Computed values

Q: What does PET-OMat-S (machine-learned potential) give for the (001) surface of tetragonal KTlCl4 (No. 88) (7.5 Å film)?
A: The E_surf is 0.06 J/m^2.

Task: estimate the r²SCAN result for the (110) surface of CsKSiH6 (F-43m) (5.7 Å film).
Answer: E_surf 0.16 J/m^2

Task: estimate the HISS result for the (11-20) surface of In3GaPAs3 (P3m1) (4.2 Å film) (remark: doubtful: it includes the strain energy of another functional's geometry).
Answer: E_surf 0.48 J/m^2

Task: estimate the SevenNet-0 (machine-learned potential) result for the (110) surface of Hf2RhZn (P4/mmm) (9.3 Å film).
Answer: E_surf 1.37 J/m^2

Task: estimate the MACE-MPA-0+D3(BJ) (machine-learned potential) result for the (11-20) surface of AgAsO3 (R-3) (9.8 Å film).
Answer: E_surf 0.61 J/m^2

Task: estimate the SCAN result for the (100) surface of tetragonal Ga3NP2 (No. 119) (3.6 Å film) (remark: doubtful: it includes the strain energy of another functional's geometry).
Answer: E_surf 0.69 J/m^2

Q: What does r²SCAN give for the (110) surface of orthorhombic InAlAsSb (No. 31) (7.5 Å film)?
A: The E_surf is 0.51 J/m^2.

Q: What does r²SCAN+D3(BJ)-ATM give for the (100) surface of orthorhombic AuCuZn2 (No. 59) (6.6 Å film) (remark: doubtful: it includes the strain energy of another functional's geometry)?
A: The E_surf is 1.20 J/m^2.

Task: estimate the SOGGA result for the (100) surface of VPtB (Cmcm) (9.3 Å film) (remark: doubtful: it includes the strain energy of another functional's geometry).
Answer: E_surf 3.29 J/m^2

Q: What does LDA give for the (100) surface of LaPt2ZnSi (P4/nmm) (8.4 Å film) (remark: doubtful: it includes the strain energy of another functional's geometry)?
A: The E_surf is 1.33 J/m^2.

Q: What does BLYP give for the (010) surface of Cs2PdAuO4 (Amm2) (5.2 Å film) (remark: doubtful: it includes the strain energy of another functional's geometry)?
A: The E_surf is 0.12 J/m^2.

Task: estimate the PET-OMAD-S (machine-learned potential) result for the (11-20) surface of rhombohedral In5AsSb4 (No. 166) (4.2 Å film).
Answer: E_surf 0.35 J/m^2

Q: What does HISS give for the (100) surface of LaRhNiP2 (P4/nmm) (8.1 Å film) (remark: doubtful: it includes the strain energy of another functional's geometry)?
A: The E_surf is 1.06 J/m^2.

Q: What does GGA-PBEsol give for the (100) surface of orthorhombic Ti5Pd (No. 65) (4.4 Å film)?
A: The E_surf is 1.95 J/m^2.

Q: What does rev-vdW-DF2 give for the (110) surface of tetragonal Ti4IrRh (No. 123) (8.6 Å film) (remark: doubtful: it includes the strain energy of another functional's geometry)?
A: The E_surf is 2.43 J/m^2.

Task: estimate the r²SCAN result for the (110) surface of Sc4ZrNi5 (P4/mmm) (8.8 Å film).
Answer: E_surf 1.39 J/m^2

Q: What does GGA-PBEsol give for the (100) surface of tetragonal Nb3Si2 (No. 127) (10.1 Å film)?
A: The E_surf is 2.71 J/m^2.

Task: estimate the PBEsol+D3 result for the (100) surface of tetragonal Al2BP2As (No. 119) (3.6 Å film) (remark: doubtful: it includes the strain energy of another functional's geometry).
Answer: E_surf 0.86 J/m^2

Q: What does r²SCAN give for the (100) surface of orthorhombic IrBiS (No. 29) (6.1 Å film)?
A: The E_surf is 0.89 J/m^2.

Q: What does TM give for the (010) surface of orthorhombic gallium (Ga) (No. 63) (16.0 Å film) (remark: doubtful: it includes the strain energy of another functional's geometry)?
A: The E_surf is 0.93 J/m^2.
As measured, Ga (Cmce) has a mean surface energy of 0.767 J/m² (283 to 293 K).

Q: What does PET-MAD-S 1.6 (machine-learned potential) give for the (11-20) surface of hexagonal Zr2Se (No. 194) (5.2 Å film)?
A: The E_surf is 1.54 J/m^2.

Q: What does GGA-PBEsol give for the (100) surface of tetragonal GdCuOSe (No. 129) (5.8 Å film)?
A: The E_surf is 0.97 J/m^2.

Task: estimate the r²SCAN result for the (10-10) surface of trigonal TaNbN (No. 164) (10.7 Å film).
Answer: E_surf 3.12 J/m^2

Q: What does HSE give for the (10-10) surface of hexagonal ScPtNiGa (No. 186) (10.8 Å film) (remark: doubtful: it includes the strain energy of another functional's geometry)?
A: The E_surf is 1.95 J/m^2.